Simulation summary

At the r2SCAN level, Cu2HgF4 (space group C2/c) shows a plasma frequency ωp of 2.68 eV, an RMS Fermi velocity of 3.97 ×10⁵ m/s, a figure of merit ρ0λ of 44.5 ×10⁻¹⁶ Ω m², an ωp,min of 0.88 eV, a maximum plasma energy ħω_p of 4.47 eV and a resistivity–mean free path product along the best axis of 20.4 ×10⁻¹⁶ Ω m². At the r2SCAN level, CrZn15 (space group P-6m2) shows a ΔEf of 0.00 eV per atom. At the r2SCAN+rVV10 level, Pt₂GaSe₃ (space group P3̄m1) shows a mean net atomic charge of Pt from Bader analysis of -0.11 e, a mean net atomic charge of Ga from Bader analysis of 0.68 e and a mean net atomic charge of Se from Bader analysis of -0.15 e. According to r2SCAN, Y₅Al₃ (space group I4/mcm) has a plasma frequency ωp of 1.89 eV, an RMS Fermi velocity of 2.35 ×10⁵ m/s, a figure of merit ρ0λ of 35.2 ×10⁻¹⁶ Ω m², an ωp,min of 1.43 eV, a maximum plasma energy ħω_p of 2.09 eV and a resistivity–mean free path product along the best axis of 29.3 ×10⁻¹⁶ Ω m². At the r2SCAN level, CaLa₂MgNi (space group P4/mmm) shows a La quadrupolar coupling magnitude of 18.9 MHz, a position of the highest-frequency peak in the lanthanum NQR spectrum of 4.04 MHz, an EFG Vzz (Mg) of -2.90 ×10²¹ V/m², a quadrupole asymmetry parameter for magnesium of 0.00, a Mg quadrupolar coupling magnitude of 14.0 MHz and a position of the highest-frequency peak in the magnesium NQR spectrum of 4.19 MHz. According to r2SCAN, ScHf₅Fe₆ (space group Immm) has a reflectance at 450 nm of 51 %, a reflectance at 550 nm of 48 %, a reflectance at 633 nm of 55 % and a reflectance at 650 nm of 55 %. At the r2SCAN level, NiIrPt₆ (space group I4/mmm) shows a volume-specific absorption cross-section σ_abs/V of a small sphere in H₂O (400–700 nm) of 10 μm²/μm³ and a volume-specific absorption cross-section σ_abs/V of a small sphere in H₂O (700–1350 nm) of 2.0 μm²/μm³. At the r2SCAN+rVV10 level, CsPdCl3 (space group Ibam) shows a dE_g/dP of -54.9 meV/GPa, a theoretical band-gap deformation potential dE_g/d ln V of 0.74 eV, a theoretical volume deformation potential of the minimum direct band gap of 0.74 eV and a bulk modulus (K) of 13.5 GPa. According to r2SCAN, IrSnP (space group P2₁/c) has a plasma frequency ωp of 3.10 eV, an RMS Fermi velocity of 4.92 ×10⁵ m/s, a figure of merit ρ0λ of 28.1 ×10⁻¹⁶ Ω m², an ωp,min of 2.43 eV, a maximum plasma energy ħω_p of 3.66 eV and a resistivity–mean free path product along the best axis of 20.1 ×10⁻¹⁶ Ω m². At the r2SCAN+SOC level, Na₂LiBN₂ (space group C2/m) shows a valence-band spin-splitting energy of 0.00 meV, a spin-splitting coefficient αVB of 0.00 eV Å, a conduction-band spin splitting of 0.00 meV and a coefficient α of the linear-in-k spin splitting in the conduction band of 0.00 eV Å. At the r2SCAN level, LaRhCuGaSn (space group P4/nmm) shows a theoretical bandgap of 0.00 eV. At the r2SCAN level, Mg₂Co₅AlB₂ (space group P4/mbm) shows an imaginary part of the dielectric constant due to interband transitions at 3 eV of 9.5 and an imaginary part of the dielectric constant due to interband transitions at 5 eV of 8.1.